With r²SCAN, we obtain for the (100) monoclinic Rh3NiB2 surface in C2/m (10.9 Å film) a surface energy γ of 2.42 J/m2.
Calculations on the (001) orthorhombic CrPdAs surface in Pnma (11.3 Å film) with PBEsol yield a surface energy γ of 1.38 J/m2.